When orthorhombic Cr2Se2ClI (Pmm2, No. 25) ((001)-plane biaxial strain: +3%, cell clamped out of plane) is calculated with r2SCAN+rVV10, the largest atomic spin magnetic moment is 3.198 Bohr magnetons, the strain energy E_s is 17.29 meV atom⁻¹ and the average in-plane normal stress (+ tensile, − compressive) is 3.600 GPa.

We ran PBEsol on CuCr4AlSe8 (F-43m) (+1% uniaxial strain along [110]) and found that its largest atomic spin magnetic moment is 2.758 Bohr magnetons, its strain energy E_s is 0.486 meV atom⁻¹ and its uniaxial stress (+ tensile, − compressive) is 0.911 GPa.

When rhombohedral MgMn4SeTe4 (R3m, No. 160) is calculated with HLE17, the largest atomic spin magnetic moment is 4.564 Bohr magnetons.

When monoclinic CrRh2Se4 (C2/m, No. 12) (120° spin spiral) is calculated with LDA, the largest atomic spin magnetic moment is 2.333 Bohr magnetons.

We ran LDA on MnI2 (C2/m) and found that its largest atomic spin magnetic moment is 4.707 Bohr magnetons. In experiments on MnI2 (hexagonal, P-3m1), the ordered moment is 4.6 μB (for Mn, neutron diffraction).

We ran mBEEF on tetragonal AmOCl (P4/nmm, No. 129) and found that its largest atomic spin magnetic moment is 6.138 Bohr magnetons.

When Co2CrGaO6 (R3) (+1.6% biaxial strain in the (0001) plane) is calculated with WC, the largest atomic spin magnetic moment is 2.471 Bohr magnetons.

When Ba2YFe3O8 (P4/mmm) (-1.5% biaxial strain in the (100) plane) is calculated with HSE06, the largest atomic spin magnetic moment is 4.252 Bohr magnetons. Measurements on unstrained Ba2YFe3O8 (P4/mmm) find an ordered moment of 3.8 μB (for Fe, 10 K, neutron diffraction).

We ran HSE06 on Li2MnTeO6 (R3) (spins parallel) and found that its largest atomic spin magnetic moment is 2.932 Bohr magnetons.

We ran AM05 on L12 MnPt3 (Pm-3m, No. 221) (↑↑↓↓ spin order) and found that its largest atomic spin magnetic moment is 3.593 Bohr magnetons. As measured, MnPt3 (Pm-3m) has an ordered moment of 3.6 μB (for Mn).

When tetragonal MgMn4Se2Te3 (I-4m2, No. 119) (AFM stacking of FM (100) layers) is calculated with PBEsol, the largest atomic spin magnetic moment is 4.123 Bohr magnetons and the E − E_FM (FM-initialized reference) is -206.0 meV per Mn atom.

We ran r2SCAN on orthorhombic CaFeOS (Cmc21, No. 36) and found that its largest atomic spin magnetic moment is 3.322 Bohr magnetons.

When Ce2Pt4ZnAl3 (P-4m2) (on the lattice of Ce2Pt4ZnSn3) is calculated with PBEsol, the largest atomic spin magnetic moment is 0.763 Bohr magnetons, the D(E) averaged from about 0.2 eV below to about 0.2 eV above E_F is 2.092 states/eV per atom and the spin polarization ratio near the Fermi energy is 59.16 %.

We ran rev-vdW-DF2 on monoclinic TiVPtS6 (Cm, No. 8) and found that its largest atomic spin magnetic moment is 0.930 Bohr magnetons.

We ran OFR2 on hexagonal RbTiBr3 (P63/mmc, No. 194) ((11-20)-plane biaxial strain: -0.8%) (remark: doubtful: the k-mesh, or the interpolation on it, may be too coarse) and found that its largest atomic spin magnetic moment is 1.073 Bohr magnetons.

When orthorhombic LiMgFeO3 (Imm2, No. 44) ([001] axis strained uniaxially by +0.75%) is calculated with LMBJ, the largest atomic spin magnetic moment is 4.089 Bohr magnetons.